DFT results

1. Si(100)-2×1 with both atoms of every dimer capped by a single H, reaction Si-H* + MoOCl4 → Si-MoOCl3* + HCl (ligand exchange on a hydrogen-ended surface), 1.18 nm² cell: RPBE//r²SCAN+rVV10 (remark: not checked against measurements; a more strongly bound state lies off this path) binding energy before reaction (negative if bound) 0.29 eV